We ran r²SCAN+D3(BJ) on ZrVBr6 (space group P-31m) (at 1.5 GPa) and found that its highest zone-centre vibration of the computed cell is 284.8 cm⁻¹ and its largest spin moment on one atom is 2.484 μB.

When ordered CdS0.25Se0.5Te0.25 (space group C2/m) is calculated with r2SCAN (remark: without LO-TO splitting), the top optical phonon is 197 cm-1.